Calculations on Cu5La [F-43m, No. 216] with optB86b-vdW yield a formation energy from the elements of -0.12 eV atom⁻¹. As measured, Cu5La (P6/mmm) has a formation enthalpy of -75.7 kJ/mol (298 K). Calculations on SnPb4S5 [I4/mmm, No. 139] with revTPSS (remark: doubtful: it includes the strain energy of another functional's geometry) yield a formation energy from the elements of -0.54 eV atom⁻¹. With r2SCAN meta-GGA, we obtain for PdTi6Sb2 [P-62m, No. 189] a formation energy from the elements of -0.48 eV atom⁻¹. Calculations on Zr3HfN4 [Pmm2] with r2SCAN meta-GGA yield a formation energy from the elements of -1.89 eV atom⁻¹. With vdW-DF2, we obtain for ordered Hf1.5Ti1.5Fe2Ni [I4/mmm, No. 139] a formation energy from the elements of -0.39 eV atom⁻¹. Calculations on AlPdLi2 [F-43m, No. 216] with r2SCAN meta-GGA yield a formation energy from the elements of -0.51 eV atom⁻¹. Calculations on CsKAgSb [Ama2] with DFT-LDA (remark: doubtful: it includes the strain energy of another functional's geometry) yield a formation energy from the elements of -0.36 eV atom⁻¹. Calculations on kesterite copper cadmium germanium sulfide with LAK (remark: doubtful: it includes the strain energy of another functional's geometry) yield a formation energy from the elements of -0.60 eV atom⁻¹.